Calculated properties

r²SCAN gives AlZnV2 in P4/mmm (remark: elastically unstable) a density of 5.65 g/cm^3.
r²SCAN predicts that Rb6O in P63/m has a density of 1.82 g/cm^3.
r2SCAN+U gives SnCrGeO6 in P42nm a density of 6.10 g/cm^3.
r²SCAN gives IrMgSr2O6 in Fm-3m a density of 6.60 g/cm^3.
r²SCAN gives TaMgLaBaO6 in F-43m a density of 7.35 g/cm^3.
r²SCAN gives IrLa3 in Pnma (remark: elastically unstable) a density of 7.94 g/cm^3.
r²SCAN predicts that Ni3La2 in Cmce (remark: elastically unstable) has a density of 7.95 g/cm^3.
r²SCAN predicts that GaV2N MAX phase has a density of 6.61 g/cm^3.
r2SCAN+rVV10 predicts that C11H18N4O5SZn in P-1 has a density of 1.77 g/cm^3.
r²SCAN predicts that AlCuLaSrO5 in Pbcm (remark: elastically unstable) has a density of 5.53 g/cm^3.
r2SCAN+rVV10 predicts that SmSbTe in P4/nmm has a density of 7.67 g/cm^3.
r2SCAN+U predicts that hematophanite (Fe3Pb4O8Cl) has a density of 8.14 g/cm^3. As measured, it has a density of 7.7 g/cm³ (hematophanite).
r²SCAN gives Pd2CeAs2 in I4/mmm a density of 8.69 g/cm^3.
r2SCAN+rVV10 gives BaSnSb in P4/nmm a density of 5.45 g/cm^3.
r²SCAN predicts that La2B3C2 in Cmmm has a density of 5.63 g/cm^3.
r²SCAN predicts that MgWO4 (magnesium tungsten oxide) in C2/c (remark: elastically unstable) has a density of 6.62 g/cm^3. In the lab, MgWO4 (P2/c) shows a density of 6.89 g/cm³.
r²SCAN gives PuSn3 in Pm-3m a density of 9.77 g/cm^3. As measured, it has a density of 9.96 g/cm³ (AuCu3 type, X-ray density).
r²SCAN predicts that PtIr3Ge6 in R3 has a density of 11 g/cm^3.
r²SCAN gives GaIn5S6 in P21/m a density of 4.61 g/cm^3.
r²SCAN predicts that Sn4Au3IrBa2 in P-4m2 has a density of 9.95 g/cm^3.
r2SCAN+U gives CrB2O4 in C2/c (remark: elastically unstable) a density of 3.92 g/cm^3.
r²SCAN gives Cu2NpGe2 in I4/mmm a density of 9.85 g/cm^3.
r²SCAN gives Zn7PtSr2 in P-4m2 a density of 6.94 g/cm^3.
r2SCAN+U gives MnBiGeO5 in C2/c a density of 6.87 g/cm^3.
r2SCAN+rVV10 gives Au2Ba3P4 in C2/m a density of 6.96 g/cm^3.
r²SCAN predicts that Ga2V2Zr in I4/mmm has a density of 6.77 g/cm^3.
r²SCAN predicts that ZnFe3Sb8 in P2/m has a density of 7.61 g/cm^3.
r²SCAN gives hexagonal perovskite Ru2LaBa3O9 a density of 6.40 g/cm^3.
r2SCAN+U predicts that FeBiSr2O6 in I4/m has a density of 6.73 g/cm^3.
r²SCAN predicts that Ca2GeAs2 in Cmc21 (remark: elastically unstable) has a density of 4.13 g/cm^3.
r2SCAN+U predicts that CrCaSi2O6 in C2/c (remark: elastically unstable) has a density of 3.51 g/cm^3.
r2SCAN+rVV10 predicts that Hg2OCl in C2/c (remark: elastically unstable) has a density of 8.48 g/cm^3. In the lab, it shows a density of 9.31 g/cm³ (terlinguaite, X-ray).